Simulation summary

## H-terminated 4H-SiC(0001) (one H per top Si) with 1.0 H per nm² replaced by I, A = 0.98 nm² per surface cell
RPBE//r²SCAN+rVV10 results
remark: on the hexagonally stacked one of this polytype's two terraces; r2SCAN+rVV10 missed its lab check on level shifts
shift of the vacuum level from the unmodified surface, relative to the potential deep in the slab: 0.11 eV

## Cl/Si(100)-(2×1) (1 ML, one Cl per dimer atom), surface Cl atom (bonded to Hf of the adsorbate; 2.5 Å above the adsorbate-free surface's top heavy atom) beside reacted Hf(MeCp)2Me(OMe) (split into C13H17ClHfO (with Cl from the slab, with no bond to the surface) and CH3 (on Si)), surface concentration Γ = 0.42 nm⁻²
r²SCAN on r²SCAN+rVV10 geometries results
remark: other products may be lower
Q_Bader of Cl (ground state): -0.68 e
Cl Bader charge (core-hole state, incl. hole charge): 0.04 e

## TiN(111), with a full layer of NH in the places of the next N, N atom (bonded to N and 3 Ti of the surface) of adsorbed atomic N, coverage 1.08 per nm²
RPBE ΔSCF on r²SCAN+rVV10 geometries results
remark: not checked against measurements; an idealized termination; a bond of the surface opens
shift in N 1s core ionisation energy (binding energy plus adsorbate-free surface work function) relative to nitrogen attached to 3 H in NH3 gas: -5.68 eV

## scission of the Si-N bond of Si(NH2)2(OH)-NHSiH3 (a Si3N4 model cluster) by HF2⁻ in aqueous solution, associative attack at 1 molar etchant, with 2 more water molecules included explicitly
DLPNO-CCSD(T)/CBS//B3LYP-D4 plus ωB97M-V/SMD solvation results
remark: this method missed its lab check
Gibbs free energy of the third intermediate (adduct) relative to the separated reactants at 25 °C: 33.6 kJ/mol
G_rel of TS4 (Si-N scission, H transfer, T = 25 °C, isolated reactants as zero): 42.4 kJ/mol
Gibbs free energy change from the separated reactants to the product complex at 25 °C: -41.6 kJ/mol

## ZrO2 (orthorhombic, Pca21, polar) with 1.56% of the anions replaced by N and 1.56% by H, stress-free Zr32O62NH supercell, uniform ferroelectric switching through the tetragonal phase
DFT (PBEsol) results
remark: not checked against measurements
polarization switching barrier: 38.4 meV per formula unit
energy of the polarization-reversed state with respect to the starting state, for a fixed dopant arrangement: 2.0 meV per formula unit
P_s = ΔP/2 along the c axis: 52.9 μC/cm2

## adsorbate-free Cu (111) facet, C atom (bonded to 2 F, and to 2 Cu of the surface) of intact adsorbed CF2, surface concentration Γ = 1.14 nm⁻²
r²SCAN+rVV10 results
r(C-F): 1.34 Å
interatomic distance of the C-Cu bond (adsorbate to substrate): 1.99 Å
vertical offset Δz from the highest non-H atom of the pre-adsorption surface: 1.6 Å

## a-SiO2 slab with a surface OH concentration of 4.1 per nm², reaction O-H* + O-GeMe3* → (O)2GeMe2* + CH4 (later ligand exchange; following O-H* + GeMe4 → O-GeMe3* + CH4; the grafted Ge is bonded to one O of the surface), lateral cell size 1.45 nm²
HSE06-D3(BJ)//r²SCAN+rVV10 with a CCSD(T) cluster correction results
remark: not checked against measurements; one patch of a glass that a learned potential made
ΔE_rxn (to separated products): -0.21 eV
reaction energy to the adsorbed products, before desorption: -0.33 eV
desorption energy of the gaseous byproduct: 0.12 eV

## tetragonal Ti2N [P4_2/mnm, no. 136], diffusion of interstitial phosphorus, parallel to [001], the direction of highest diffusivity, in 1 bar PH3 + 1 bar H2, treated as a dilute solid solution with no compound phases, at equilibrium P replaces one N and pushes it off its site
PBEsol + harmonic transition-state theory on rescaled r²SCAN geometries and vibrations results
remark: not checked against measurements; the lowest interstitial has a host atom off its site, which may take a high barrier to reach; in the undisturbed crystal it would dissolve less, bind to vacancies more strongly and perhaps move faster; one saddle of the network is mostly a move of host atoms, with an assumed prefactor; a lower path may have been missed; reaching this path from the most stable site may cost more; beyond the dilute limit, so only a formal value
log10 P (permeability in atoms/m/s, T = 800 °C): 17.1

## orthorhombic HfO2 [Pca2_1, no. 29], tantalum-zirconium pair (Ta_Hf–Zr_Hf), charge -1, spin 1, about C1 symmetry, nucleus: Zr with 7 O at 2.06 to 2.32 Å, part of the defect, 3.34 Å from the atom with the most spin
r²SCAN on HSE06 geometries results
remark: hardly checked against measurements for such a metal; the isotropic part is numerically unsure by about 3 MHz; the electron may be partly the host's own; the isotropic part lacks core polarization; in a test radical the isotropic part was over 25% off the all-electron value
isotropic component of the ⁹¹Zr hyperfine tensor: 7.13 MHz

## the reaction Rh(EtCp)(chd)* → Rh(chd)* + (EtCp)* on Rh(111) precovered with 5.7 NH per nm², 1.57 nm² cell, chd: 1,3-cyclohexadiene
harmonic transition-state theory on RPBE//rev-vdW-DF2 results
remark: DFT didn't follow the whole path; may be too fast, as any rise to the separated fragments isn't counted; the reactant is unbound in this method, so this means little
log10 of the rate constant of the forward reaction in s⁻¹ at 200 °C: -15.2
log10 of the rate constant of the forward reaction in s⁻¹ at 300 °C: -10.3
log10 of the rate constant of the forward reaction in s⁻¹ at 400 °C: -6.8

## P adatom on Pt(111)
rev-vdW-DF2 results
closest P(ads)–Pt(surf) contact: 2.26 Å

## ZrSi2 [Cmcm], S trapped at a vacancy of Si, the lowest of the inequivalent Si sites, S next to 8 Si and 4 Zr
r2SCAN meta-GGA results
remark: not checked against measurements; includes the vacancy's move to another kind of site
E_b of interstitial S to the vacancy (no ZPE, E_b > 0 for attraction): 3.66 eV
E_bind(S_i–vacancy) incl. ZPE (attraction positive): 3.67 eV

## the gas-phase oxidative addition W(CO)5 + HBr → WHBr(CO)5
PW6B95-D3(BJ)//ωB97X-D3(BJ) results
remark: the same calculation in ωB97M-V missed its lab check on transition metals' reaction enthalpies; the path may end in a higher isomer of the product
enthalpy change from reactants to products at 298 K: -112.8 kJ/mol

## amorphous GaZnO_x (Ga/Zn = 5/1), Zn atom (bonded to 4 O; 3.59 Å from the defect) at an O vacancy (charge +2; the missing O was bonded to 3 Ga; nearest metals Ga at 1.5 Å, Ga at 2.0 Å, Ga at 2.8 Å, Ga at 3.0 Å and Ga at 3.4 Å)
r2SCAN meta-GGA results
remark: such values missed their lab check; a learned potential made the glass; the sign means little, as η is near 1
C_Q (e²qQ/h) of ⁶⁷Zn: 8.8 MHz
EFG tensor asymmetry: 0.94

## cassiterite (SnO2), manganese on the tin site (Mn_Sn), charge -1, spin 2, about C2h symmetry, nucleus: O with 2 Sn at 2.04 Å and 1 Mn at 2.05 Å, 2.05 Å from the atom with the most spin, mean of 2 alike
HSE06 hybrid DFT results
¹⁷O A-tensor eigenvalue of smallest magnitude: -6.38 MHz
¹⁷O A-tensor eigenvalue of intermediate magnitude: -7.39 MHz
principal component of A(¹⁷O) with the largest absolute value: -7.86 MHz
core-polarisation term of the isotropic ¹⁷O HFCC: 0.07 MHz

## Al2O3/GaN(0001), Al atom (bonded to 1 H at 1.62 Å and 4 O at 1.86 to 1.91 Å; bonded to the added H; 4.3 Å into the amorphous Al2O3 from the interface at the Ga face (0001) of GaN) at interstitial H (charge -1; 5.2 Å into the amorphous Al2O3 from the interface at the Ga face (0001) of GaN) in a stack
PBEsol ΔSCF on HSE06 geometries results
remark: atoms' shifts narrowly missed their lab check; one small model of the interface; the glass has partly ordered; atoms move off their sites; the frozen core made Al's shifts 12% off in test molecules
Al 2p core-level shift relative to the same atom in the defect-free structure: -1.00 eV
initial-state Al 2p binding energy shift relative to the same atom in the defect-free structure: -0.78 eV
final-state (screening) contribution to the Al 2p binding energy shift relative to the same atom in the defect-free structure: -0.22 eV